DFT results

With LDA, we obtain for Zr4AgCu [C2/m] (remark: doubtful: it includes the strain energy of another functional's geometry) a ΔH_f of -0.1 eV/atom.
Calculations on a (100)-oriented surface of SnCd2Te3 [I4/mmm] (6.6-Å-thick slab) with GGA-PBE yield an average DOS within approximately ±0.2 eV of the Fermi level of 0.388 states/eV per atom.